{"compound": "monoclinic GeKLaSe4", "space_group": "P2_1", "system": "neutral Ge-on-Se antisite (Ge_Se) (site 1 of 4), 28 atoms/cell", "method": "TASK", "net spin magnetization integrated over the cell [Bohr magnetons]": 2, "largest atomic spin magnetic moment [Bohr magnetons]": 0.672}
{"compound": "monoclinic Ga2In5Sn4", "space_group": "C2/m", "system": "neutral Ga vacancy (V_Ga), 33 atoms/cell", "method": "r2SCAN", "DOS near EF (about ±0.4 eV) [states/eV per atom]": 0.450}